First-principles data

[r2SCAN] cubic Bi12GaO20(110) (I23): adsorption energy of the undissociated H2O molecule with the r²SCAN meta-GGA = -0.71 eV